Calculations on monoclinic Fe15O16 [C2/m, No. 12] with r2SCAN+U yield a volume of 11 Å³/atom.

With r2SCAN, we obtain for triclinic Na4ZnP6O18·6H2O [P-1, No. 2] a nearest neighbours (H–O) of 0.97 Å, a nearest neighbours (P–O) of 1.48 Å, a nearest neighbours (Zn–O) of 2.06 Å and a nearest neighbours (Na–O) of 2.33 Å.